{"compound": "gas-phase reaction ZnMe(NEtMe) → Zn(NEtMe) + Me", "method": "PBE0-D3(BJ)", "length of the Zn-C bond to the dissociating ligand before dissociation [Å]": 1.911, "Σ(Wiberg-Mayer bond orders) to the leaving ligand": 0.64, "relaxed bond force constant k_relaxed for the bond that dissociates [N/m]": 242, "Bader fragment charge of the leaving ligand before dissociation [e]": -0.37, "electronic dissociation energy to frozen fragments [kJ mol⁻¹]": 360}